We ran MACE-MPA-0 (machine-learned potential) on V3TiO6 (No. 146) and found that its cell volume per atom is 10.8 Å3/atom.